First-principles data

When a freestanding 1.19-nm-thick (10-10)-oriented thin film of osmium (Os) in P63/mmc (10 atomic layers, both faces Os-terminated and cut 0.79 Å above the next layer) is calculated with r²SCAN (remark: magnetic here, unlike the bulk, perhaps spuriously), the optimized spacing between layers 1 and 2, counted from the top surface is 0.658 Å, the optimized spacing between layers 2 and 3, counted from the top surface is 1.587 Å and the optimized spacing between layers 3 and 4, counted from the top surface is 0.773 Å.

When a freestanding 1.29-nm-thick (100)-oriented thin film of nickel monoaluminide (NiAl) in Pm-3m (9 atomic layers, both faces Al-terminated, with 6.1 F atoms/nm² adsorbed in an ordered layer on the top face) is calculated with r²SCAN, the optimized spacing between layers 1 and 2, counted from the top surface is 1.309 Å, the optimized spacing between layers 2 and 3, counted from the top surface is 1.508 Å and the optimized spacing between layers 3 and 4, counted from the top surface is 1.426 Å.

We ran r²SCAN on a free-standing 1.35 nm thick (11-20) film of Ru in P63/mmc (10 atomic layers) (remark: magnetic here, unlike the bulk, perhaps spuriously) and found that its optimized spacing between layers 1 and 2, counted from the top surface is 1.263 Å, its optimized spacing between layers 2 and 3, counted from the top surface is 1.338 Å and its optimized spacing between layers 3 and 4, counted from the top surface is 1.371 Å.

When a freestanding 1.37-nm-thick (111)-oriented thin film of molybdenum (Mo) in Im-3m (15 atomic layers) is calculated with r²SCAN, the optimized spacing between layers 1 and 2, counted from the top surface is 0.722 Å, the optimized spacing between layers 2 and 3, counted from the top surface is 0.723 Å and the optimized spacing between layers 3 and 4, counted from the top surface is 1.015 Å.

We ran r²SCAN on a freestanding 0.67-nm-thick (110)-oriented thin film of elemental rhodium (Rh) in Fm-3m (5 atomic layers) (remark: magnetic here, unlike the bulk, perhaps spuriously) and found that its optimized spacing between layers 1 and 2, counted from the top surface is 1.169 Å, its optimized spacing between layers 2 and 3, counted from the top surface is 1.401 Å and its optimized spacing between layers 3 and 4, counted from the top surface is 1.401 Å.

When a freestanding 0.61-nm-thick (100)-oriented thin film of scandium trialuminide (Al3Sc) in Pm-3m (3 atomic layers, both faces Al-terminated, with 6 F atoms/nm² adsorbed in an ordered layer on the top face) is calculated with r²SCAN, the optimized spacing between layers 1 and 2, counted from the top surface is 2.006 Å and the optimized spacing between layers 2 and 3, counted from the top surface is 2.053 Å.

When a freestanding 0.96-nm-thick (100)-oriented thin film of iridium (Ir) in Fm-3m (5 atomic layers) is calculated with r²SCAN, the optimized spacing between layers 1 and 2, counted from the top surface is 1.810 Å, the optimized spacing between layers 2 and 3, counted from the top surface is 1.949 Å and the optimized spacing between layers 3 and 4, counted from the top surface is 1.949 Å.